Simulation summary

formula & case & method & min. d(N–Hf), adsorbate N to surface Hf [Å] & shortest H···O hydrogen-bond distance (adsorbate N-H donor) [Å] & largest N-H bond length change upon adsorption [Å] & largest adsorption-induced change in N-N bond length [Å] \\
\hline
N2H4 adsorbed on hydroxylated monoclinic HfO2(-111), with 2.3 terminal OH and 2.3 bridging OH per nm² & coverage 0.76 per nm², intact & r2SCAN+rVV10 & 2.35 & 1.99 & 0.017 & 0.005 \\